| crystal | space group | theory | magnetic moment [μB/atom] |
|---|---|---|---|
| monoclinic CuNiCo$_6$B$_4$ | No. 6 | r2SCAN | 0.0 |
| orthorhombic SnZrO$_4$ | No. 65 | PBEsol | 0.0 |
| Sr2Bi2ZnTi3O12 | Pc | r2SCAN | 0.0 |
| rhombohedral ThSrAs$_2$ | No. 166 | r2SCAN+rVV10 | 0.0 |